First-principles data

Ru(0001) (clean surface), reaction MoCp2H2 → MoH(C5H5)2* + H* (MoCp2H2 = bis(cyclopentadienyl)dihydridomolybdenum), 1.01 nm² surface unit cell, gas-phase pressure of 10 Pa by transition-state theory on optB88-vdW//r2SCAN+rVV10 (remark: r2SCAN+rVV10 missed its lab check on sticking probabilities; a higher saddle may lie on the way; a lower path may exist; a structure isn't fully relaxed; assumes that the H is carried off; crowded by its periodic images; the adsorbed molecule has a nearly broken bond; with estimated vibrations) -> log₁₀ of the net reaction rate per surface site (s⁻¹) at 150 °C, side reactions ignored -4.8, log₁₀ of the net reaction rate per surface site (s⁻¹) at 250 °C, side reactions ignored -1.4, log₁₀ of the net reaction rate per surface site (s⁻¹) at 350 °C, side reactions ignored 0.9, log₁₀ of the net reaction rate per surface site (s⁻¹) at 450 °C, side reactions ignored 2.6
non-crystalline InGaZnO4, Ga atom (bonded to 4 O; 2.60 Å from the defect) at interstitial H (charge +1; as a hydroxyl; nearest metals Ga at 2.4 Å, Ga at 2.6 Å, In at 2.7 Å, In at 2.8 Å and In at 2.8 Å) by LAK on r2SCAN geometries (remark: such values missed their lab check; a learned potential made the glass) -> NQCC C_Q for Ga-71 -8.8 MHz
Y(MeCp)3 adsorbed on α-cristobalite SiO2(101) with 4.9 single silanols per nm², non-dissociative adsorption, θ = 0.61 nm⁻² by RPBE-D3//r2SCAN+rVV10 (remark: the same calculation in r2SCAN+rVV10 missed its lab check) -> adsorption energy, negative when adsorption is favourable -1.17 eV
monoclinic HfO2 [P2_1/c], substitutional molybdenum on the hafnium site (Mo(Hf)), ground-state configuration in each charge state by DD-r2SCAN (remark: not checked against measurements) -> charge-state transition level (+1/0) referenced to the VBM 2.89 eV, ∂(ε(+1/0) − E_VBM)/∂P 16 meV/GPa, d[EC − ε(+1/0)]/dP -8 meV/GPa